## ordered Mg<sub>0.8</sub>Cd<sub>0.2</sub>Te (#82)
an optimally tuned hybrid (PBE-based) results
tuned fraction of short-range exact exchange: 40.7 %
second central moment of the Wannier function used in the tuning procedure: 2.91 Å²

## CaC3H3Br2 (P-3)
an optimally tuned hybrid (PBE-based) results
tuned fraction of short-range exact exchange: 39.9 %
second central moment of the Wannier function used in the tuning procedure: 2.38 Å²

## Na2LiBiO4 (P42/mnm)
an optimally tuned hybrid (PBE-based) results
tuned fraction of short-range exact exchange: 23.1 %
second central moment of the Wannier function used in the tuning procedure: 0.93 Å²

## LiAlSi<sub>2</sub>As<sub>4</sub> (#82)
an optimally tuned hybrid (PBE-based) results
tuned fraction of short-range exact exchange: 28.0 %
second central moment of the Wannier function used in the tuning procedure: 3.16 Å²

## PbTiO<sub>3</sub> (PTO) (#148)
an optimally tuned hybrid (PBE-based) results
tuned fraction of short-range exact exchange: 20.0 %
second central moment of the Wannier function used in the tuning procedure: 1.22 Å²

## NaTeOF5 (P1)
an optimally tuned hybrid (PBE-based) results
tuned fraction of short-range exact exchange: 32.4 %
second central moment of the Wannier function used in the tuning procedure: 1.54 Å²

## La12CuMg5Pt5TaO36 (P-1)
an optimally tuned hybrid (PBE-based) results
tuned fraction of short-range exact exchange: 21.3 %
second central moment of the Wannier function used in the tuning procedure: 4.47 Å²

## Ac<sub>3</sub>AgSiSe<sub>7</sub> (#173)
an optimally tuned hybrid (PBE-based) results
tuned fraction of short-range exact exchange: 35.5 %
second central moment of the Wannier function used in the tuning procedure: 2.69 Å²

## Na<sub>3</sub>TlLa<sub>4</sub>Se<sub>8</sub> (#166)
an optimally tuned hybrid (PBE-based) results
tuned fraction of short-range exact exchange: 34.2 %
second central moment of the Wannier function used in the tuning procedure: 4.08 Å²

## Mg2HfTiN4 (C2/c)
an optimally tuned hybrid (PBE-based) results
tuned fraction of short-range exact exchange: 16.5 %
second central moment of the Wannier function used in the tuning procedure: 1.72 Å²

## CsVO<sub>2</sub>(SO<sub>4</sub>) (#57)
an optimally tuned hybrid (PBE-based) results
tuned fraction of short-range exact exchange: 37.5 %
second central moment of the Wannier function used in the tuning procedure: 0.85 Å²